free-standing (111) slab of nonpolar orthorhombic (Pbcn) Hf0.5Zr0.5O2 with 8 cation layers, indices based on a 4.9 × 5.7 × 5.2 Å unit cell, layered Hf/Zr ordering, bare surfaces by r2SCAN+rVV10 (remark: not checked against measurements; it may have no barrier to the lower form; only metastable) -> out-of-plane distance between metal-ion layers 7 and 8, numbered from the termination with the higher vacuum level 3.031 Å
InAl7N8 in Cm, Sc on Al's site, an ordered alloy, on the 2a site with 4 N neighbours at a mean 1.91 Å by DD-RSH-CAM -> minimum Sc–N interatomic distance in charge state +1 2.04 Å, off-center distance of the Sc dopant, charge state +1 0.06 Å, minimum Sc–N interatomic distance in charge state 0 2.04 Å, off-center distance of the Sc dopant, charge state 0 0.03 Å
Al3InAs4 in P-43m, No. 215, substitutional Cu impurity at the In site, chemically ordered alloy, elemental reservoirs (Δμi = 0 for all species) by HSE06 (remark: not checked against measurements) -> midgap formation energy 1.58 eV, lowest-formation-energy charge state at midgap -2 e, formation energy at the VBM for charge state 0 2.29 eV, formation energy at the VBM for charge state -1 2.75 eV, formation energy at the VBM for charge state -2 3.73 eV
indium zinc oxide (amorphous, 2 In per 1 Zn), O atom (bonded to 2 In and 2 Zn; 3.75 Å from the defect) at interstitial H (charge -1; as a hydroxyl; nearest metals Zn at 2.2 Å, In at 2.3 Å, In at 2.4 Å, In at 2.6 Å and Zn at 2.7 Å) by r²SCAN (remark: such values missed their lab check; a learned potential made the glass; it may ionize in a larger cell; metals trap two of the electrons, and in HSE06 such forms are almost never as stable as charge +1; includes a lasting rearrangement of the glass) -> ¹⁷O NMR quadrupolar coupling parameter C_Q 6.01 MHz, EFG asymmetry parameter η 0.54
an intermediate of the gas-phase ligand exchange WO2Cl2 + BBr3 → WO2BrCl + BBr2Cl, singlet, whose only reacting bonds are the old W-Cl and the new W-Br, off the path by PBE0-D3(BJ)//ωB97X-D3(BJ) (remark: not checked against measurements) -> H − H(separated reactants) at 298 K -101.9 kJ/mol
indium gallium oxide (amorphous, 2 In per 1 Ga), O atom (bonded to 2 In and 2 Ga at 1.98 to 2.19 Å), quenched sample no. 4, free of defects by HSE06 on r2SCAN geometries (remark: such values missed their lab check; a learned potential made the glass) -> ¹⁷O NMR quadrupolar coupling parameter C_Q 1.71 MHz
surface-hydroxylated anatase TiO2(001) (4.7 OH_t/nm²), C atom (in C11H24N3Zr; bonded to H, 2 C and Zr; one of 5 alike) of reacted ZrCp(NMe2)3 (turned into C11H24N3Zr (with H from the slab, on O)), coverage = 0.78/nm2 by HSE06 ΔSCF on r2SCAN+rVV10 geometries (remark: not checked against measurements; the real surface's full reconstruction is left out; other products may be lower) -> C 1s binding energy shift with respect to C bonded to H, 2 C and Zr in the free CpZr(NMe2)3 molecule -0.13 eV
cuprous oxide in Pn-3m, No. 224, substitutional Zn impurity at the Cu site, spin state with total moment 0 μB for defect charge +1 and 1 μB for defect charge 0 by HISS (remark: this method missed its lab check) -> E(+/0) - E_VBM 1.91 eV, E_CBM - E(+/0) 0.94 eV
amorphous form of Ga2O3, O atom (bonded to 3 Ga; 3.43 Å from the defect) at an O vacancy (charge +2; the missing O was bonded to 3 Ga; nearest metals Ga at 1.9 Å, Ga at 1.9 Å, Ga at 2.0 Å, Ga at 3.1 Å and Ga at 3.2 Å) by LAK on r2SCAN geometries (remark: such values missed their lab check; a learned potential made the glass) -> ¹⁷O NMR quadrupolar coupling parameter C_Q 3.95 MHz
SiO2 on Si(001) under 1.5% biaxial compression, O atom (bonded to 2 Si at 1.60 to 1.62 Å with an angle of 146°; 3.3 Å from the defect's centre; 4.3 Å into the amorphous SiO2 from the other interface) at interstitial H (charge -1; 5.1 Å into the amorphous SiO2 from the interface) in a stack by PBEsol ΔSCF on HSE06 geometries (remark: atoms' shifts narrowly missed their lab check; one small model of the interface) -> core-level shift (CLS) of O 1s from its mean binding energy inside the pristine (defect-free) amorphous SiO2 -1.09 eV, ΔE_init(O 1s) relative to the mean binding energy inside defect-free a-SiO2 -0.89 eV, screening contribution to the O 1s binding-energy shift with respect to the average inside the a-SiO2 without the defect -0.20 eV
gas-phase reaction Hf(CH3)2Cp2 + HOSiH2OSiH2OH → Hf(OSiH2OSiH2OH)(CH3)Cp2 + CH4, path: direct proton transfer from the second OH; second reactant: a molecular model of a pair of neighbouring silanols; surface modeled: silica by transition-state theory with Eckart tunneling on ωB97M-V//ωB97X-D3(BJ) (remark: not checked against measurements) -> log10 k_HPL at 100 °C (k in cm³/molecule/s) -18.8, log10 k_HPL at 200 °C (k in cm³/molecule/s) -18.6, log10 k_HPL at 300 °C (k in cm³/molecule/s) -18.4, log10 k_HPL at 400 °C (k in cm³/molecule/s) -18.3
amorphous In-Ga-Zn-O (In:Ga:Zn = 1:4:1), O atom (bonded to 3 Ga; to 3 Ga and 1 Zn without the defect; 1.74 Å from the defect) at interstitial H (charge +1; as a hydroxyl; nearest metals Zn at 2.5 Å, Ga at 2.6 Å, In at 2.6 Å, Ga at 2.8 Å and Ga at 2.8 Å) by LAK on r2SCAN geometries (remark: such values missed their lab check; a learned potential made the glass; includes a lasting rearrangement of the glass) -> ¹⁷O NMR quadrupolar coupling parameter C_Q -3.79 MHz